We ran PBEsol on Ba1 F6 In1 V1 (P3m1, No. 156) and found that its largest spin moment on one atom is 1.586 μB.

We ran SCAN+rVV10 on F2 Fe1 O8 P2 V1 (P-1, No. 2) and found that its largest spin moment on one atom is 4.220 μB.

We ran optB88-vdW on Al1 Co1 Mn2 (F-43m, No. 216) (remark: doubtful) and found that its largest spin moment on one atom is 2.439 μB.

When BaEu3H4Cl4 (I4mm) is calculated with PBEsol+SOC, the largest spin moment on one atom is 6.609 μB, the largest orbital moment on one atom, in size is 0.110 μB and the energy of mixing from EuHCl and BaHCl in the P4/nmm structure is 23.83 meV/atom.

When a slab cut parallel to the (110) plane of Fe1 Ta1 Zr2 (~9 Å thick) is calculated with HSEsol (remark: doubtful), the largest spin moment on one atom is 2.311 μB.

When the Bi1 Gd2 O2(100) surface (I4/mmm, No. 139) (3.9-Å-thick slab) is calculated with PBEsol, the largest spin moment on one atom is 6.800 μB.

We ran LDA+U on O4 Pu1 Sr1 (R-3m, No. 166) and found that its largest spin moment on one atom is 2.498 μB.

We ran mTASK on F2 Mg1 Mn2 O8 P2 (P-1, No. 2) and found that its largest spin moment on one atom is 3.946 μB.

We ran r2SCAN+D4 on As1 Cu1 F5 (C2/c, No. 15) (remark: not the ground state) and found that its largest spin moment on one atom is 0.788 μB.

We ran r2SCAN on W substituting for Sn in Cu2ZnSnS4 (I-4) (1 in 4) (remark: doubtful) and found that its largest spin moment on one atom is 1.123 μB.

When the Au1 Pd1 V1(110) surface (I4mm, No. 107) (3.9-Å-thick slab) is calculated with PBEsol (remark: doubtful), the largest spin moment on one atom is 1.076 μB.

When the Cu1 F6 Pt1(10-10) surface (R-3, No. 148) (7.2-Å-thick slab) is calculated with HSE12s, the largest spin moment on one atom is 1.244 μB.

When the O12 Re1 Sc6(10-11) surface (R-3, No. 148) (11.7-Å-thick slab) is calculated with PBEsol, the largest spin moment on one atom is 0.450 μB.

We ran HSE06 on the (11-20) surface of FrCrSe2 (R-3m) (3.9 Å film) and found that its largest spin moment on one atom is 3.349 μB.

When Au2 Co1 In2 (P3m1, No. 156) is calculated with r2SCAN, the largest spin moment on one atom is 1.672 μB.

We ran PBEsol on the Ca1 O8 V3(110) surface (C2/m, No. 12) (9.3-Å-thick slab) and found that its largest spin moment on one atom is 0.559 μB.

We ran r2SCAN on a neutral missing Rb atom (next to 2 Br, 3 Cl and 1 H) in Br1 Cl2 H1 Rb4 (P2/m, No. 10) (32-atom host supercell) (remark: doubtful) and found that its largest spin moment on one atom is 0.381 μB.

When Cd1 Cr1 I1 O6 (P312, No. 149) is calculated with AM05 (remark: not the ground state), the largest spin moment on one atom is 2.265 μB.

We ran r2SCAN on Cs2 K2 O4 Os1 (C2/m, No. 12) and found that its largest spin moment on one atom is 0.958 μB.

When neutral H at an interstitial site in Ag1 Cu4 Gd1 (F-43m, No. 216) (24-atom host supercell) is calculated with r2SCAN (remark: doubtful: the result may have an error that comes from the set-up or the analysis), the largest spin moment on one atom is 7.113 μB.

When a W substitutional on Ni in γ-Ni2SiO4 (doped with 25% tungsten) is calculated with r2SCAN+rVV10 (remark: doubtful: differences from other cells or methods may come from unequal k-meshes, smearings or other settings), the largest spin moment on one atom is 1.608 μB.

We ran PBEsol on Ni substituting for Co in Y2RuCo (P4/mmm) (1 in 8) (remark: doubtful: two programs disagree under PBEsol) and found that its largest spin moment on one atom is 0.471 μB.

When a sheet of VPt2SSe5 (Cm) (1 layer) is calculated with r2SCAN+D3(BJ), the largest spin moment on one atom is 1.250 μB.

We ran HSE06 on the Ba1 F8 Sn2 V1(010) surface (P-1, No. 2) (5.5-Å-thick slab) and found that its largest spin moment on one atom is 2.276 μB.

When Br6 Mn1 Tl2 (Fm-3m, No. 225) is calculated with r2SCAN, the largest spin moment on one atom is 3.161 μB.

When a Ru substitutional on Ge in Ge2 In2 O7 (Fd-3m, No. 227) (1/8 substitution) is calculated with r2SCAN (remark: doubtful: differences from other cells or methods may come from unequal k-meshes, smearings or other settings), the largest spin moment on one atom is 1.318 μB.

We ran r2SCAN on GdInO3 (Pnma) and found that its largest spin moment on one atom is 6.756 μB.

When Gd1 S2 Tl1 (R-3m, No. 166) is calculated with PBEsol, the largest spin moment on one atom is 6.922 μB.

We ran PBEsol+SOC on Cu2 H3 K1 O10 Se2 (C2/m, No. 12) and found that its largest spin moment on one atom is 0.629 μB and its largest orbital moment on one atom, in size is 0.075 μB.

When the Br5 Cs2 Ni1(100) surface (I4mm, No. 107) (15.0-Å-thick slab) is calculated with r2SCAN+rVV10, the largest spin moment on one atom is 0.926 μB.

We ran N12 on Ag3 Mn1 O8 P2 (P-1, No. 2) and found that its largest spin moment on one atom is 3.555 μB.

When Re substituting for Si (site 1 of 2) in 4H-SiC (P63mc) (1 in 16) is calculated with r2SCAN (remark: doubtful), the largest spin moment on one atom is 0.533 μB.